hybrid DFT (HSE06) run on SrCa2O3 in Immm finished: n-type Fermi surface complexity factor N_v*K* from HSE06 = 2.9, smallest principal electron effective mass (HSE06) = 0.51 m0, m_e* (HSE06, heaviest direction) = 0.57 m0, minimum same-k energy spacing from the lowest conduction band to the next near the conduction band minimum in HSE06 = 1 eV, assured electron complexity factor (HSE06) = 1.2, assured DOS mass m_d* for electrons from HSE06 = 0.61 m0
r2SCAN+rVV10 run on HfN(100) on top of BaSiO3(001) (remark: this method failed a lab check: work of separation) finished: ideal work of separation = 0.785 J m-2
DFT (r2SCAN) run on rock salt strontium polonide finished: lattice mismatch strain on 4H-SiC(0001) (best symmetry-preserving match) = 9.9 %, area of the smallest cell lattice-matched to 4H-SiC(0001) to within 2% = 230 Å², in-plane strain for the best simple match to a 4H-SiC(0001) substrate without symmetry breaking = 9.9 %, lattice mismatch strain on 4H-SiC(0001) (best simple match) = 9.9 %
r2SCAN+rVV10 run on ML SnS2 in contact with W(111) (remark: the sheet didn't stay whole) finished: rigid work of separation = 7.55 J m-2, vertical distance between the monolayer and the surface = 1.20 angstrom, contact work function = 4.24 eV, shift of the vacuum level caused by the 2D overlayer = 1.69 eV
r2SCAN+rVV10 with HSE06 band edges run on CaMg2Sb2(0001)/Ga2AsP(100) [zincblende (110)] junction finished: hole barrier from CaMg2Sb2 into Ga2AsP = 0.605 eV, electron barrier from Ga2AsP into CaMg2Sb2 = 0.0198 eV
DFT (r2SCAN) run on film of Hf3Tl on a-Al2O3 (remark: a learned potential made the glass; this method failed a lab check: effective work function on HfO₂) finished: effective work function = 3.88 eV
r2SCAN+rVV10 with HSE06 band edges run on Ba2NF(10-14)/SiGe(110) junction finished: hole barrier from Ba2NF into SiGe = -0.601 eV, electron barrier from SiGe into Ba2NF = 0.229 eV
r2SCAN+rVV10 with HSE06 band edges run on MoTeS on PtSe2 finished: electron barrier from PtSe2 into MoTeS = -0.589 eV
r2SCAN+rVV10 run on ML WS2 in contact with Ru(10-10) finished: rigid work of separation = 1.64 J m-2, vertical distance between the monolayer and the surface = 2.23 angstrom, contact work function = 4.83 eV, shift of the vacuum level caused by the 2D overlayer = -0.143 eV
r2SCAN+rVV10 run on MgS(100) on top of CuGaS2(101), coincidence cell 2 finished: ideal work of separation = 0.364 J m-2, closest atomic contact across the interface = 2.29 angstrom, dipole potential step across the interface = -0.814 eV
r2SCAN+rVV10 with HSE06 band edges run on Pnma GdAlO3(001) on Cc Cu2SnS3(010) (remark: 4f levels left out) finished: hole barrier from GdAlO3 into Cu2SnS3 = -3.26 eV, electron barrier from Cu2SnS3 into GdAlO3 = 2.97 eV
r2SCAN+rVV10 run on ScNbO4(010) on top of Na2PtO2(011) finished: ideal work of separation = 1.14 J m-2, closest atomic contact across the interface = 2.13 angstrom, dipole potential step across the interface = 2.21 eV
dielectric-dependent PBE0 run on a-Hf0.6Ta0.4O1.6N0.4 deposited on GaN (remark: a learned potential made the glass) finished: calculated E_g of the dielectric = 4.42 eV
r2SCAN+rVV10 run on LaRhO3(100) on top of Si(100), coincidence cell 3 finished: ideal work of separation = 2.64 J m-2, closest atomic contact across the interface = 1.66 angstrom, dipole potential step across the interface = -0.787 eV
r2SCAN+rVV10 run on I4/mmm Pr2O2Te(102) on P-4m2 Ga2AsP(001) [zincblende (100)], fit 2 finished: ideal work of separation = 0.903 J m-2, closest atomic contact across the interface = 1.89 angstrom, dipole potential step across the interface = -1.49 eV
r2SCAN+rVV10 run on P42/mnm RuO2(100) on F-43m ZnS(110) (remark: this method failed a lab check: work of separation) finished: ideal work of separation = 0.621 J m-2